Calculations on a surface O atom (bonded to Hf, and to Hf of the adsorbate; accepting an H bond from O; level with the adsorbate-free surface's top heavy atom) beside the adsorbed product of the step O-H* + HfCp2Me2 → O-Hf(C5H5)2Me* + CH4 on hydroxylated monoclinic HfO2(-111), with 2.3 terminal OH and 2.3 bridging OH per nm² (coverage 0.76 per nm²) with r²SCAN+rVV10 (remark: the product may have lower forms) yield an internuclear distance of the oxygen-hafnium bond of 2.00 Å, a distance from surface O to the bonded Hf atom of the adsorbate of 1.94 Å and a r(H···A) as hydrogen-bond acceptor from O–H of 1.85 Å.